Calculated properties

Within DFT-PBEsol, FrCsPb2F6 in Fm-3m ((111) biaxial strain, ε = -1.6%) is found to have a lowest Γ-point phonon frequency excluding acoustic modes (imaginary reported as negative) of -65.67 1/cm.
CSi13 in R3m was studied in DFT-PBEsol, where its lowest Γ-point phonon frequency excluding acoustic modes (imaginary reported as negative) equals 64.25 1/cm.
ordered Rb0.5Cs0.25K0.25AgS in C2/m ((100) biaxial strain, ε = +1%) was studied in DFT-HSE06, where its lowest Γ-point phonon frequency excluding acoustic modes (imaginary reported as negative) equals 44.05 1/cm.
Ti3Ir2CoAl3 in P-62m was studied in MACE-MPA-0 (machine-learned potential), where its lowest Γ-point phonon frequency excluding acoustic modes (imaginary reported as negative) equals 68.38 1/cm.
Pt2Al3 in P-3m1 was studied in EAM (force field), where its lowest Γ-point phonon frequency excluding acoustic modes (imaginary reported as negative) equals 75.05 1/cm.
In2GaSb3 in P3m1 was studied in DFT-PBEsol, where its lowest Γ-point phonon frequency excluding acoustic modes (imaginary reported as negative) equals 23.01 1/cm.
Sc3Ti3Ru2Al4 in I4/mmm was studied in PET-MAD-S 1.6 (machine-learned potential), where its lowest Γ-point phonon frequency excluding acoustic modes (imaginary reported as negative) equals 110.6 1/cm.
Rh2PtNiAl4 in R-3m was studied in DFT-r2SCAN, where its lowest Γ-point phonon frequency excluding acoustic modes (imaginary reported as negative) equals 103.8 1/cm.
Within PBEsol+D3(BJ)+U, SrZnO2 in R-3m is found to have a lowest Γ-point phonon frequency excluding acoustic modes (imaginary reported as negative) of 115.6 1/cm.
Within DFT-HSE06, CuMg3Zn2 in Amm2 is found to have a lowest Γ-point phonon frequency excluding acoustic modes (imaginary reported as negative) of 73.74 1/cm.
VPbO2 in R-3m (uniaxial [11-20] strain of +1%) was studied in DFT-PBEsol, where its lowest Γ-point phonon frequency excluding acoustic modes (imaginary reported as negative) equals 33.08 1/cm.
La2TeH4 in R-3m was studied in MACE-MPA-0 (machine-learned potential), where its lowest Γ-point phonon frequency excluding acoustic modes (imaginary reported as negative) equals 68.56 1/cm.
Within MEAM (force field), D022 VPd3 in I4/mmm (+3% shear strain between [100] and [001]) is found to have a lowest Γ-point phonon frequency excluding acoustic modes (imaginary reported as negative) of 149.8 1/cm.
Within DFT-r2SCAN, CuPb2As3 in Cc is found to have a lowest Γ-point phonon frequency excluding acoustic modes (imaginary reported as negative) of 35.22 1/cm.
CoNi7 in Fm-3m (on the lattice of CoIr7) was studied in DFT-HSE06, where its lowest Γ-point phonon frequency excluding acoustic modes (imaginary reported as negative) equals 94.08 1/cm.
Within DFT-HSE06, KNa2BiBr6 in R3 (-0.8% biaxial strain in the (0001) plane) is found to have a lowest Γ-point phonon frequency excluding acoustic modes (imaginary reported as negative) of 42.56 1/cm.
Within DFT-HSE06, Ba2CuS3 in Immm is found to have a lowest Γ-point phonon frequency excluding acoustic modes (imaginary reported as negative) of 62.36 1/cm.
SrRu2O6 in P-31m (-4.5% biaxial strain in the (0001) plane) was studied in DFT-PBEsol, where its lowest Γ-point phonon frequency excluding acoustic modes (imaginary reported as negative) equals 105.6 1/cm.
Within DFT-PBEsol, InAl6Sb3As4 in C2/m is found to have a lowest Γ-point phonon frequency excluding acoustic modes (imaginary reported as negative) of 44.00 1/cm.
Within PET-OMat-S (machine-learned potential), TaMo4VC3 in P3m1 is found to have a lowest Γ-point phonon frequency excluding acoustic modes (imaginary reported as negative) of 58.04 1/cm.
RbMgH2F in P4/mmm (uniaxial [110] strain of +2.25%) was studied in DFT-r2SCAN, where its lowest Γ-point phonon frequency excluding acoustic modes (imaginary reported as negative) equals 148.4 1/cm, its average high-frequency dielectric constant equals 2.853 and its long-wavelength refractive index n_∞ averaged over polarisation directions equals 1.689.
AlBN2 in R3m (uniaxial [0001] strain of -0.75%) was studied in DFT-r2SCAN, where its lowest Γ-point phonon frequency excluding acoustic modes (imaginary reported as negative) equals 167.5 1/cm, its orientation-averaged phonon thermal conductivity at 300 K equals 33.01 W/m-K, its phonon thermal conductivity perpendicular to the c-axis at 300 K equals 33.65 W/m-K and its directionally averaged lattice thermal conductivity at 300 K without isotope scattering equals 33.55 W/m-K.
TaZrWMo in P4mm was studied in DFT-PBEsol, where its lowest Γ-point phonon frequency excluding acoustic modes (imaginary reported as negative) equals 108.5 1/cm, its ab-plane electron-phonon resistivity at 300 K equals 13.57 uOhm cm, its phonon resistivity ρ_ph parallel to c at T = 300 K equals 14.88 uOhm cm, its electron-phonon coupling strength λ equals 0.755 and its electron mean free path at 300 K equals 4.569 nm.
CdS in R3m (+2.25% biaxial strain in the (0001) plane) was studied in DFT-r2SCAN, where its lowest Γ-point phonon frequency excluding acoustic modes (imaginary reported as negative) equals 31.05 1/cm.